{"formula": "reactant complex (RC) of the silylation GaF3(g) + SiH2Cl2(g) → Ga(SiHCl2)F2(g) + HF(g)", "case": "singlet", "xc": "PBE0-D3(BJ)//ωB97X-D3(BJ)", "remark": "not checked against measurements", "enthalpy at 298 K relative to the separated reactants [kJ/mol]": -54.2}
{"formula": "amorphous SiO2 with 4.1 OH/nm²", "case": "tricarbonyl(2,3-dimethylbutadiene)ruthenium adsorbed on a full inhibitor layer of acetic acid (bound by AcOH + OH* → C2H3O2* + H2O; 3.4 per nm²), less one molecule per cell,, 1.45 nm² cell, gas at 10 Pa", "xc": "transition-state theory on optB88-vdW//r2SCAN+rVV10", "remark": "not checked against measurements; one patch of a glass that a learned potential made; the slab has a lower form; with estimated vibrations", "log10 of the equilibrium fractional coverage by the intact molecule, ignoring reactions (250 °C)": -6.0}
{"formula": "Co5 cluster adsorbed on the bare theta-TaN(0001) surface with Ta termination", "case": "lowest flat-lying form", "xc": "DFT (PBEsol)", "shortest Co-Co distance within the cluster [Å]": 2.48, "shortest distance to a surface Ta atom [Å]": 2.39, "net Bader charge on the cluster [e]": -2.22, "net Hirshfeld spin moment on the cluster [μB]": 5.2, "adhesion energy against the free cluster frozen in this shape (positive if bound) [eV]": 17.20}
{"formula": "bare Ru(0001)", "case": "(2,4-dimethylpentadienyl)(ethylcyclopentadienyl)ruthenium adsorbed on a full inhibitor layer of butylphosphonic acid (bound by BuPO3H2 → PC4H10O3* + ½ H2; 5.7 per nm²), less one molecule per cell,, 1.57 nm² cell", "xc": "rev-vdW-DF2//r2SCAN+rVV10", "remark": "not checked against measurements; the reference layer relaxed to a lower form", "molecular adsorption energy (negative if bound) [eV]": -0.50}
{"formula": "carbon-doped oxide (SiCOH) with two CH3 for every three Si (amorphous Si27C18O45H54 model)", "case": "reaction Si-CH3 + HBr → Si-Br + CH4 of one molecule with one Si-CH3 bond, at the bond with the lowest transition state found", "xc": "rev-vdW-DF2 on r2SCAN+rVV10 geometries", "remark": "barely checked against measurements; the glass is a bond-switching model; probably about 0.2 eV too low, to judge by coupled cluster on molecules", "activation barrier (from the molecule's lowest state beside the bond) [eV]": 1.51}
{"formula": "isolated Cu adatom at an Sb-alloyed close-packed step edge on Cu(100) (Sb in alternate edge sites)", "xc": "DFT (PBEsol)", "remark": "the same calculation in r2SCAN+rVV10 missed its lab check on metal adatoms; the adatom is metastable, as it's lower once it enters or rearranges the surface; the added element's arrangement is assumed", "adsorption energy at the step's foot, from the free atom (negative if bound) [eV]": -3.663}
{"formula": "polar orthorhombic hafnium oxide", "sg": "No. 29", "case": "beryllium interstitial, in the lowest form on its migration path", "xc": "DFT (r2SCAN)", "remark": "not checked against measurements", "relaxation volume (charge +2, Fermi level at the valence band top) [Å³]": 4.4, "relaxation volume (charge +2, Fermi level at the conduction band bottom) [Å³]": 8.0}
{"formula": "P21/c Hf0.5Zr0.5O2 with 6.25% of the cations replaced by Mn, charge-balanced by O vacancies at 3.12% site concentration", "case": "stress-free, one quasi-random Hf15Zr15Mn2O62 cell", "xc": "DFT (LDA)", "mean static permittivity (at fixed strain)": 18.2, "lowest principal static permittivity (at fixed strain)": 15.4, "middle principal static permittivity (at fixed strain)": 18.9, "highest principal static permittivity (at fixed strain)": 20.2}
{"formula": "bare NiSi(010), in the setting Pnma, whose b is the shortest axis", "case": "surface Si atom (bonded to H, 4 Ni and Si; 0.1 Å above the adsorbate-free surface's top heavy atom; one of 2 alike) beside reacted AlH3(NMe3) (split into C3H11AlN (on Ni and Si) and H (on Si)), coverage 0.89 per nm²", "xc": "PBEsol ΔSCF on r2SCAN+rVV10 geometries", "remark": "its lab check passed, but had no case like this; the thin slab distorts; the surface is metastable, as it has a lower form; other products may be lower", "core-level Si 2p3/2 binding energy (from the Fermi level, calibrated to one measured line) [eV]": 99.60, "core-level Si 2p3/2 binding-energy shift (relative to the substrate's own line) [eV]": -0.16}
{"formula": "Ta_Al in RhAl(110) (Al/Rh-terminated, site depth 2.2 Å)", "xc": "rev-vdW-DF2", "height of Ta above the clean surface's top atoms [Å]": -2.07, "displacement of Ta from the lattice site [Å]": 0.11, "distance from Ta to the nearest Rh [Å]": 2.51, "distance from Ta to the nearest Al [Å]": 3.01, "Bader charge of Ta [e]": 1.39, "largest displacement of a host atom [Å]": 0.11}
{"formula": "ZnO (zinc oxide)", "case": "carbon at the oxygen position, charge -1, spin 1/2, about C1 symmetry, nucleus: Zn with 1 C at 1.97 Å and 3 O at 2.00 to 2.04 Å, 1.97 Å from the atom with the most spin", "xc": "hybrid DFT (HSE06)", "quadrupole coupling eQVzz/h of ⁶⁷Zn [MHz]": -17.1, "field-gradient asymmetry η": 0.85, "net spin on the atom (in its Voronoi cell) [electrons]": 0.055, "net s spin on the atom (in its PAW sphere) [electrons]": 0.013, "net p spin on the atom (in its PAW sphere) [electrons]": 0.020, "net d spin on the atom (in its PAW sphere) [electrons]": 0.019}
{"formula": "NaCl-type Al0.67Sc0.33N with magnesium substituting for 18.8% of the cations and charge-balancing vacancies at 6.25% of the nitrogen positions", "case": "stress-free, one quasi-random Al23Sc16Mg9N45 cell", "xc": "r2SCAN+rVV10", "remark": "this method missed its lab check", "energy relative to the wurtzite phase [meV per formula unit]": -64.9}
{"formula": "amorphous Si2N2O with 1.7 NH2, 3.4 OH and 3.4 NH per nm²", "case": "reaction BuSH → SBu* + H* (by S-H scission, opening one of the surface's Si-N bonds; BuSH = butanethiol), 1.18 nm² cell, gas at 10 Pa", "xc": "transition-state theory on HSE06-D3(BJ)//r2SCAN+rVV10", "remark": "r2SCAN+rVV10 missed its lab check on sticking probabilities; its edge-sharing tetrahedra may be unusually reactive; one patch of a glass that a learned potential made; the product can fall back, so it assumes a further step that takes 1 s; the slab has a lower form; with estimated vibrations", "log10 of the net rate per site in s⁻¹, ignoring competing reactions (150 °C)": -11.5, "log10 of the net rate per site in s⁻¹, ignoring competing reactions (250 °C)": -9.5, "log10 of the net rate per site in s⁻¹, ignoring competing reactions (350 °C)": -8.4, "log10 of the net rate per site in s⁻¹, ignoring competing reactions (450 °C)": -8.9}
{"formula": "wurtzite GaN with Zn on 8.33% of the cation sites and Zr on 8.33% of the cation sites", "case": "(0001) film at 0% biaxial strain, one quasi-random Ga40Zn4Zr4N48 cell", "xc": "r2SCAN+rVV10", "remark": "not checked against measurements", "lattice constant a [Å]": 3.224, "lattice constant c [Å]": 5.194}
{"formula": "4H-silicon carbide", "sg": "No. 186", "case": "pair made of the hydrogen interstitial and oxygen at the carbon position, in its lowest form at each charge", "xc": "hybrid DFT (HSE06)", "remark": "the pair may not be bound; not checked against measurements", "change in formation energy at a hydrostatic volume change of -1.5% (charge +3, Fermi level at the valence band top) [meV]": 28, "change in formation energy at a hydrostatic volume change of +1.5% (charge +3, Fermi level at the valence band top) [meV]": -29, "change in formation energy at -2% biaxial strain in the (001) plane (charge +3, Fermi level at the valence band top) [meV]": 253, "change in formation energy at -1% strain under uniaxial stress along [100] in the most favourable orientation (charge +3, Fermi level at the valence band top) [meV]": 184, "change in formation energy at +1% strain under uniaxial stress along [100] in the most favourable orientation (charge +3, Fermi level at the valence band top) [meV]": 62}
{"formula": "CH2 adsorbed on CH3-precovered Rh(111) with 6.0 CH3 per nm²", "case": "1.01 nm² cell", "xc": "rev-vdW-DF2", "remark": "the search may have missed a lower arrangement of the layer", "net Bader charge on the adsorbate [e]": -0.29, "work function change on adsorption [eV]": 0.06, "highest harmonic wavenumber of the adsorbate [cm-1]": 2923}